Simulation summary

Task: estimate the PBE result for a Ga2PSb(11-20) slab (#160) (thickness t = 4.1 Å).
Answer: surface energy 0.3 J/m2

Q: What does PBEsol give for a BaSrCl4(101) slab (#123) (thickness t = 16.3 Å)?
A: The surface energy is 0.2 J/m2.

Q: What does PBEsol give for Te substituting for S (next to 3 Mo) in WMoS2Se2 (P3m1) (1 in 8) (remark: doubtful: it includes the strain energy of another functional's geometry)?
A: The substitution energy is 1.3 eV.

Task: estimate the PET-MAD-S 1.6 (machine-learned potential) result for a Ti2ZnSi(110) slab (#47) (thickness t = 8.9 Å).
Answer: surface energy 1.8 J/m2